Computed values

[r2SCAN ΔSCF on r2SCAN+rVV10 geometries] pristine (0001) facet of β-phase Si3N4, S atom (bonded to 2 H, and to Si of the surface) of intact adsorbed H2S, 0.67 nm⁻² coverage (remark: its lab check passed, but had no case like this; the surface is metastable, as it has a lower form; at best metastable, as a reacted form is lower): S 2p3/2 binding energy (referenced to the vacuum level of the adsorbate-free surface, calibrated to one measured line) = 170.93 eV
[r2SCAN ΔSCF on r2SCAN+rVV10 geometries] amorphous InGaZnO4 with 6.9 OH per nm², C atom (in C2H6Al; bonded to 3 H and Al; one of 2 alike) of reacted AlMe3 (split into C2H6Al (on O) and CH3 (on Ga)), coverage 0.86 per nm² (remark: not checked against measurements; one small patch, and a learned potential made the glass; the surface is metastable, as it has a lower form; other products may be lower): ΔBE(C 1s) vs. C bonded to 3 H and Al in AlMe3(g) = -1.26 eV, initial-state C 1s binding-energy shift vs. C bound to 3 H and Al in gas-phase trimethylaluminum = -0.26 eV, final-state (screening) part of the C 1s shift (relative to C bonded to 3 H and Al in gaseous AlMe3) = -1.00 eV
[r2SCAN+rVV10] adsorbed cobalt cluster of 2 atoms on clean TiN(100), minimum-energy configuration found, non-reacted with the surface (remark: this method missed its lab check): average adatom–adatom binding energy per atom of the cluster, isolated-adatom reference (positive = attractive) = 0.56 eV, reaction energy for cluster(N) → cluster(N−1) + isolated adatom, all adsorbed = 1.12 eV, binding energy per atom relative to free atoms (positive = bound) = 2.89 eV
[transition-state theory on rev-vdW-DF2//r2SCAN+rVV10] amorphous HfO2 surface bearing 6.7 OH groups per nm², tetrakis(dimethylamido)hafnium adsorbed on a full inhibitor layer of aniline (bound by aniline + OH* → C6H6N* + H2O; 4.2 per nm²), in-plane cell area 1.19 nm², pressure of the gas 10 Pa (remark: not checked against measurements; one patch of a glass that a learned potential made; with estimated vibrations): log10 of the equilibrium site occupancy (fraction of sites) by the intact molecule at 250 °C, neglecting reactions = -10.0
[HSE06 on r2SCAN geometries] AlN (P63mc), N vacancy at the threading edge (a-type) dislocation, Burgers vector 1/3⟨11-20⟩, line along [0001], glide plane (1-100), core structure: 4 ring, one defect per 10.0 Å of line (remark: not checked against measurements): most stable charge state at the dislocation core with the Fermi level at mid-gap = 1 e, ground-state charge of the defect in bulk material away from the dislocation, EF at the middle of the band gap = 1 e, +3/+2 charge-state transition energy at the dislocation core, referenced to the bulk valence band edge = 1.28 eV, +2/+1 charge-state transition energy at the dislocation core, referenced to the bulk valence band edge = 2.20 eV, +1/0 charge-state transition energy at the dislocation core, referenced to the bulk valence band edge = 3.11 eV, 0/-1 charge-state transition energy at the dislocation core, referenced to the bulk valence band edge = 3.38 eV
[PBEsol on r2SCAN+rVV10 geometries] TiO2 in the rutile structure with Mg on 1 of the Ti sites and 1 O site left vacant in 8 formula units, lowest-energy arrangement considered, -2% biaxial epitaxial strain, (110) film, space group Cm, No. 8, ideal rutile axes ordered a ≤ b (remark: this method missed its lab check; for one orientation of the dopants): ε∞ along a = 5.90, ion-clamped dielectric constant along b = 5.90, optical-frequency dielectric constant for E ∥ c = 6.68
[RPBE on rescaled r2SCAN geometries] Mo2N (I41/amd), freestanding 0.48-nm-diameter nanowire oriented along the [001] direction, 12 atoms per unit cell, composition Mo8N4 (remark: not checked against measurements): E − E_bulk per atom at 0 K = 1.310 eV per atom, energy relative to bulk, normalised to the nominal surface area (T = 0 K) = 2.08 J m⁻²
[RPBE//rev-vdW-DF2] cyclo[C(C(CH)(CH3))CHCHC(CH3)CHCH] adsorbed on Ru(10-11) (remark: the same calculation in rev-vdW-DF2 missed its lab check): E_f (vs. CH4(g), H2(g)) = 10.06 eV
[DD-PBE0 on HSE06 geometries] diamond cubic Si (Fd-3m), interstitial Y, charge +1, spin 1, about C3v symmetry, nucleus: Si with 4 Si at 2.34 to 2.36 Å, 4.55 Å from the atom with the most spin, mean of 6 alike (remark: the ground state is unsure): integrated spin magnetization in the atom's Voronoi volume = 0.012 electrons
[PBE0-D3(BJ)//ωB97X-D3(BJ)] the gas-phase protolysis Ga(CH3)3 + H2O2 → Ga(CH3)2(OOH) + CH4 (remark: the same calculation in ωB97M-V missed its lab check on activation energies): enthalpy of activation at 298 K (singlet pathway, from separated reactants) = 25.5 kJ/mol
[LAK on r2SCAN geometries] amorphous Ga-Zn mixed oxide with a molar Ga-to-Zn ratio of 2:1, Ga atom (neighbours O at 1.83, 1.84, 1.84 and 1.90 Å; nearest metal Zn at 3.00 Å; 4.76 Å from the defect) at an O vacancy (charge +1; the missing O was bonded to 2 Ga and 1 Zn; nearest metals Ga at 1.8 Å, Zn at 2.4 Å, Ga at 3.0 Å, Ga at 3.1 Å and Ga at 3.2 Å) (remark: not checked against measurements; a learned potential made the glass; the isotropic part lacks core polarization; this form is never the stable one in HSE06): isotropic hyperfine coupling a_iso of gallium-69 = 65.5 MHz, ⁶⁹Ga principal HFCC (smallest in magnitude) = 62.4 MHz, intermediate-magnitude principal value of the ⁶⁹Ga hyperfine tensor = 62.8 MHz, ⁶⁹Ga hyperfine tensor eigenvalue of greatest magnitude = 71.3 MHz
[ωB97X-D3(BJ)] gaseous PCl2(NEt2)⁻, doublet, anion of: dichloro(diethylamino)phosphine: maximum Hirshfeld spin population on a single Cl atom = 0.05, integrated Hirshfeld spin density on the diethylamido ligand = 0.17